DFT results

1. BaSnN2 in I-42d: r2SCAN m_e* 0.32 m₀